{"formula": "Si₂CGe", "sg": "P3m1, no. 156", "case": "B substituting for C, 1-in-9 replacement", "xc": "PET-MAD-S 1.6 (machine-learned potential)", "substitution energy E_sub [eV]": -1.11}
{"formula": "Li2PdAl", "sg": "F-43m", "case": "(110) surface, 10.8 Å film", "xc": "DFT (PBE)", "surface formation energy [J/m^2]": 0.95}
{"formula": "YB₆", "sg": "Pm3̄m, no. 221", "xc": "r2SCAN meta-GGA", "average DOS within approximately ±0.4 eV of the Fermi level [states/eV per atom]": 0.116}
{"formula": "Ti2NbN3", "sg": "I4/mmm", "case": "W substituting for Nb, 1 in 5", "xc": "SevenNet-l3i5 (machine-learned potential)", "substitution energy E_sub [eV]": 2.09}
{"formula": "B1 AlN", "case": "(110) face, 7.2 Å thin film", "xc": "PBE+D3(BJ)", "ionization energy [eV]": 4.49, "experimental value": "AlN (P63mc): ionisation energy 9.5 eV (air-exposed epitaxial film, unchanged after sputter and anneal, synchrotron ARUPS)"}
{"formula": "Si₃C", "sg": "R3m, no. 160", "case": "(112̄0) face, 3.4 Å thin film", "xc": "DFT-LDA", "conduction band minimum below the vacuum level [eV]": 4.30}
{"formula": "GaIn₃Se₃Te", "case": "two-dimensional (2D) nanosheet", "xc": "HSE06 hybrid DFT", "remark": "doubtful", "ionization energy [eV]": 6.07}
{"formula": "HfTiSi2", "sg": "Pmn21", "case": "(100) surface, 5.5 Å film", "xc": "optB88-vdW", "average DOS within approximately ±0.2 eV of the Fermi level [states/eV per atom]": 0.537}